Computed values

G0W0 from r²SCAN + r²SCAN relaxation energies gives iridium on the aluminum site in Ga7AlAs8 (F-43m) (alloy with ordered site occupancies) (remark: spin-orbit coupling matters here, and is left out; less sure for a partly filled d or f shell; a charge may not be stable; a lower state may be missing; not converged with the cell's size; not checked against measurements) a (+/2+) level relative to the valence band maximum of 0.19 eV.
r²SCAN gives a gold–iron defect pair (Au(Si)–Fe(i)) in Si-I (most favourable atomic arrangement for each defect charge) (remark: the spin is unsure) a (-/0) level relative to the valence band maximum of 0.62 eV, a dε(0/-1)/dP, referenced to the VBM of 3 meV/GPa and a pressure coefficient of the energy separation from the (0/-1) level up to the CBM of -20 meV/GPa.
r²SCAN gives a beryllium–oxygen defect pair (Be(Si)–O(i)) in 4H-SiC (P63mc) (most favourable atomic arrangement for each defect charge) (remark: its two charges lie on unlike sites or axes; not checked against measurements) a (-/0) level relative to the valence band maximum of 0.86 eV, a dε(0/-1)/dP, referenced to the VBM of 21 meV/GPa and a pressure coefficient of the energy separation from the (0/-1) level up to the CBM of -19 meV/GPa.
DD-r²SCAN gives a magnesium–titanium defect pair (Mg(Hf)–Ti(Hf)) in HfZrO4 (Pc) (ordered alloy, lowest-energy configuration for each charge state) (remark: its two charges lie on unlike sites or axes; not checked against measurements) a (2-/0) level relative to the valence band maximum of 1.42 eV, a dε(0/-2)/dP, referenced to the VBM of 5 meV/GPa and a pressure coefficient of the energy separation from the (0/-2) level up to the CBM of 9 meV/GPa.